{"compound": "InGaAlP₃", "space_group": "P3m1", "method": "RPBE+D3", "effective mass of electrons [m_0]": 0.13}
{"compound": "SnGeSi2O8", "space_group": "Pm", "method": "LDA", "effective mass of electrons [m_0]": 0.34}
{"compound": "In5NP3As", "space_group": "Imm2", "method": "r²SCAN", "remark": "doubtful: the gap is so narrow that the bands may be inverted", "effective mass of electrons [m_0]": 0.03}
{"compound": "WSSe", "space_group": "P-3m1", "system": "sheet, thickness of 3 layers", "method": "PBE+D3(BJ)", "effective mass of electrons [m_0]": 0.56}
{"compound": "W₃S₅Te", "space_group": "Cm", "system": "sheet, 1-layer-thick film", "method": "PBE+D3(BJ)", "remark": "doubtful", "effective mass of electrons [m_0]": 0.73}
{"compound": "BaSrTiSnO₆", "space_group": "Pmm2", "method": "PBE", "effective mass of electrons [m_0]": 0.56}
{"compound": "W₂CrMoO₁₂", "space_group": "Cm", "method": "LDA", "remark": "doubtful", "effective mass of electrons [m_0]": 2.19}
{"compound": "BaSr₂Sn₃O₉", "space_group": "P-3m1", "method": "PBE", "effective mass of electrons [m_0]": 0.17}
{"compound": "ordered Ga₁.₅Al₀.₂₅In₀.₂₅O₃", "space_group": "P1", "method": "PBE", "effective mass of electrons [m_0]": 0.24}
{"compound": "MoTe₄Br", "space_group": "P-1", "method": "rVV10", "effective mass of electrons [m_0]": 0.48}
{"compound": "LaSbO₄", "space_group": "Cmc2₁", "method": "PBE", "effective mass of electrons [m_0]": 0.51}
{"compound": "ordered ScTa₀.₅Nb₀.₅N₂O", "space_group": "Amm2", "method": "PBE", "remark": "doubtful", "effective mass of electrons [m_0]": 0.43}
{"compound": "zinc-blende GaP", "space_group": "F-43m", "method": "PBEsol", "effective mass of electrons [m_0]": 0.31, "experimental value": "electron mass 0.35 m_e (298 K)"}
{"compound": "ordered Ga₀.₂₅Al₀.₇₅Sb₀.₅As₀.₅", "space_group": "Amm2", "method": "PBEsol", "remark": "doubtful", "effective mass of electrons [m_0]": 0.06}
{"compound": "BiSbS₃", "space_group": "Cm", "system": "sheet, 1-layer-thick film", "method": "PBE+D4", "effective mass of electrons [m_0]": 0.28}
{"compound": "BN", "space_group": "P-6m2", "method": "non-SCC DFTB+LJ (tight binding)", "remark": "doubtful", "effective mass of electrons [m_0]": 0.79}
{"compound": "Ga4TeSe2S", "space_group": "P2/m", "method": "PBE+D3(BJ)", "remark": "doubtful", "effective mass of electrons [m_0]": 0.12}
{"compound": "ordered Mo₀.₂₅W₀.₇₅Se₁.₅Te₀.₅", "system": "sheet", "method": "GLLB-SC", "effective mass of electrons [m_0]": 0.40}
{"compound": "PbZnO₂", "space_group": "P4mm", "system": "sheet, 1-layer-thick film", "method": "PBE", "effective mass of electrons [m_0]": 0.44}
{"compound": "ordered Sn₀.₅Si₂Ge₀.₅N₄", "space_group": "Pm", "method": "r²SCAN", "effective mass of electrons [m_0]": 0.45}
{"compound": "PbHgTe₂", "space_group": "R3m", "system": "sheet, 1-layer-thick film", "method": "PW91", "effective mass of electrons [m_0]": 0.07}
{"compound": "Ca4F6BrCl", "space_group": "Pm", "method": "r²SCAN", "effective mass of electrons [m_0]": 0.62}
{"compound": "Cs₄SnPb₃Cl₁₂", "space_group": "Im-3m", "method": "PBE+D3(BJ)", "effective mass of electrons [m_0]": 0.23}
{"compound": "ordered In₀.₃₇₅Ga₀.₃₇₅Al₀.₂₅P", "space_group": "C2", "method": "PBE", "effective mass of electrons [m_0]": 0.12}
{"compound": "YScF₆", "space_group": "Fm-3m", "method": "PBE", "remark": "doubtful", "effective mass of electrons [m_0]": 2.05}
{"compound": "BiSbSe₂Te", "space_group": "R3m", "system": "sheet, 1-layer-thick film", "method": "r2SCAN+D3(BJ)", "effective mass of electrons [m_0]": 0.11}
{"compound": "AlCl₃", "space_group": "C2/m", "system": "sheet, 1-layer-thick film", "method": "PBE+D3(BJ)", "effective mass of electrons [m_0]": 1.46}
{"compound": "SnGeSeS3", "space_group": "Pm", "method": "LDA", "remark": "doubtful: the gap is so narrow that the bands may be inverted", "effective mass of electrons [m_0]": 0.37}
{"compound": "ordered AlP₀.₂As₀.₆Sb₀.₂", "space_group": "R3m", "method": "LDA", "remark": "doubtful: the gap is so narrow that the bands may be inverted", "effective mass of electrons [m_0]": 0.33}
{"compound": "β-quartz-type BeF₂", "method": "PBEsol", "effective mass of electrons [m_0]": 0.67}
{"compound": "ScInN2", "space_group": "C2", "method": "PBE", "effective mass of electrons [m_0]": 0.20}
{"compound": "In₄AlGaP₄As₂", "space_group": "C222", "method": "LDA", "effective mass of electrons [m_0]": 0.06}